Calculated properties

According to ωB97M-V//ωB97X-D3(BJ), the gas-phase electron-impact dissociative ionization e + SiClBr → SiBr⁺ + Cl + 2e (remark: not checked against measurements) has a 0 K thermochemical threshold energy of 11.59 eV.
According to r²SCAN molecular dynamics, the Si primary knock-on atom (PKA) in Si (space group Fd3̄m) (4-fold coordinated by Si, 144 atoms in the cell, 0 K, knock-on direction ≈3° from [110] and 37° from an outward bond vector, Si atom 3.8 Å ahead and 0.2 Å off that line, one run with recoil energy 14.3 eV) has a potential energy increase ΔU with respect to the ideal lattice after 38.33 fs of 8.23 eV, a potential energy increase ΔU with respect to the ideal lattice after 57.59 fs of 10.81 eV and a potential energy increase ΔU with respect to the ideal lattice after 85.37 fs of 12.55 eV.
According to rev-vdW-DF2, NO adspecies on the Si termination of NiSi₂(111) (remark: this method missed its lab check; the surface itself rearranges) has a ΔE_ads (negative for stable adsorption) of -1.63 eV and a reaction energy to form it from the gases NH₃, H₂O and H₂ of 2.58 eV.
According to HSE, Si on N's site in free-standing monolayer h-BN (remark: such sites, shapes and spins missed their lab check) has a net spin magnetic moment (q = +1) of 0.0 μ_B, a shortest Si–B interatomic distance at charge +1 of 2.00 Å, a Bader partial charge on the Si atom, cell charge +1 of 0.86 e, a net spin magnetic moment (q = 0) of 1 μ_B, a shortest Si–B interatomic distance at charge 0 of 1.95 Å and a Bader partial charge on the Si atom, cell charge 0 of 1.68 e.
At the PBEsol on r²SCAN+rVV10 geometries level, a freestanding (011)-oriented HfO₂ thin film 8 cation layers thick, cut from the ferroelectric orthorhombic Pca2_1 phase (polar along c, unpassivated, lateral cell optimized, areas and face polarities as cut) (remark: not checked against measurements) shows a bulk energy difference ΔE, parent phase minus monoclinic (P21/c) phase of 60.0 meV per cation.
At the HISS level, oxygen vacancy (V_O) in the vicinity of the HfSiO₄/Si(001) interface (0.4 Å into the amorphous HfSiO4 from interface 1, the upper (001) face of Si against HfSiO4, at a site bonded to 1 Hf + 1 Si, Fermi level at the VBM of Si, against O2 molecules) (remark: one site in one model; not checked against measurements) shows a formation energy of the defect with charge q = +1 of 5.00 eV and a formation energy of the defect with charge q = 0 of 5.15 eV.
According to transition-state theory on rev-vdW-DF2//r²SCAN+rVV10 (no better than guessing on published processes), the initial uptake of HfCl4 after the inhibitor bis(dimethylamino)dimethylsilane (100 Pa; a layer with a one-molecule gap in each cell wherever it stays) on pristine Cu(111) compared to a-Ta₂O₅ with a surface OH density of 4.7 per nm² (under 10 Pa of precursor) (remark: this method missed its lab check on sticking probabilities; first steps on ideal surfaces, not a film's selectivity; one patch of a glass that a learned potential made; the limits are for a further step that takes 1 s or no time; the slab has a lower form; this approach missed its lab check on selectivity) has a minimum log10 ratio of the uptake rate on Cu(111) to that on Ta₂O₅ at 150 °C of -5.5 and an upper limit of log10 of the uptake rate on Cu(111) over that on Ta₂O₅ at 150 °C of 3.3.
According to rev-vdW-DF2, the band of the symmetric Hf-C stretch of CH bonded to two C and Hf (mixed with the skeletal bend at N bonded to two C and Hf; skeletal bend at HfH bonded to five C, N and O; 2 modes per cell) at the reacting site after the step O-Hf(C5H5)(NMe2)2* → O-HfH(C5H5)(NMe2)* + MeN=CH2 (earlier: HfCp(NMe2)3 binds at O-H and loses NMe2 as HNMe2) on (101) surface of α-cristobalite SiO₂ with 4.9 Q³ silanols/nm² (simulation cell of 1.6 nm²) (remark: such values missed their lab check in r2SCAN+rVV10; the product may have lower forms; less sure, as it couples to atoms that were held) has a harmonic vibrational frequency (intensity-weighted average) of 302 cm^-1.
At the transition-state theory on rev-vdW-DF2//r²SCAN+rVV10 level, H2 adsorbed on a full inhibitor layer of butylphosphonic acid (bound by BuPO3H2 + OH* → PC4H10O3* + H2O; 4.5 per nm²) on hydroxylated m-ZrO₂(1̄11), bridging OH coverage 4.5 nm⁻² (supercell area of 1.33 nm²) (remark: r2SCAN+rVV10 missed its lab check on layers' densities and losses; the reference surface relaxed to a lower form) shows a log10 of the rate coefficient for molecular desorption in s⁻¹ at 150 °C of 11.9, a log10 of the rate coefficient for molecular desorption in s⁻¹ at 250 °C of 11.8, a log10 of the rate coefficient for molecular desorption in s⁻¹ at 350 °C of 11.8 and a log10 of the rate coefficient for molecular desorption in s⁻¹ at 450 °C of 11.7.
At the GGA-PBEsol level, C impurity at the coincidence interface of (110)-oriented Mo and (0001)-oriented Ti (one solute per 1.05 nm² of interface, lattice-matched at 15:14 surface cells with a 0.4° twist, mismatch strain of 1.4% and -0.6% taken up by Ti) (remark: the same calculation in r2SCAN missed its lab check; an idealized interface, with no sites tried inside the Ti; the partner has distorted) shows a Δ(2γ_int) per solute atom in the Rice-Wang model, solute on the Ti fracture surface (negative = embrittling) of 0.60 eV.
At the r²SCAN level, vanadium incorporated on the Ga sublattice in ZB GaAs (spin magnetic moments of 2 and 3 μB in charge states 0 and -1, respectively) (remark: one charge would lose its carrier to a band; such values missed their lab check) shows an emission FWHM at 0 K for hole capture in charge state -1 of 0.11 eV.
According to RPBE, cluster of 2 Bi atoms on Ti(0001) (best structure from the search, no reaction with the substrate) (remark: the same calculation in r2SCAN+rVV10 missed its lab check; the slab's magnetism may be an artefact) has an energy gain per atom on clustering of isolated adatoms (positive if clustering is favourable) of 0.02 eV, a detachment energy of one atom to an isolated adatom of 0.04 eV and a cluster binding energy per atom with respect to atoms in vacuum (> 0 if bound) of 3.62 eV.